First-principles data

Crystal	Space group	System	Functional	Remark	net magnetic moment of the simulation cell (spin only) [μ_B]	Highest spin moment of any atom [μ_B]
InAl$_3$PSb$_3$	Pmm2	neutral vacancy on the Sb sublattice (site 3 of 3), 32-atom host supercell	PBEsol+D3	doubtful	0.406	0.116